DFT results

Calculations on HgHfCl6 (mercury hafnium chloride) in R-3 with DFT (r2SCAN) yield a lowest optical phonon at the zone centre (negative if imaginary) of 41.63 cm⁻¹, a mean electronic relative permittivity of 4.094, a long-wavelength refractive index (mean over directions) of 2.023 and a birefringence (extraordinary less ordinary index) of 0.060.